Calculated properties

## LiS (P63/mmc), +4.5% biaxial strain in the (0001) plane
MS-PBEl results
conduction-band effective mass: 0.67 mₑ

## C4H5Cl3O3 (P-1, triclinic), at 6 GPa
r2SCAN+D3(BJ)-ATM+SOC results
conduction-band effective mass: 2.07 mₑ